Formula  Space group  Theory  Result  measured
chalcopyrite zinc germanium diarsenide  I-42d, No. 122  r2SCAN meta-GGA  calculated VBM–CBM gap 0.61 eV  band gap = 1.15 eV (chalcopyrite, 300 K)
Fe5Co2  C2/m  r2SCAN meta-GGA  V/N 11.5 Å3/atom  -
Mg2Mn2Nb2O9  P-3c1, No. 165  HSE06 hybrid DFT  V/N 11.2 Å3/atom  -
Zr3TiAs4  P3m1  r2SCAN meta-GGA  magnetic moment 0.00 μB per atom  -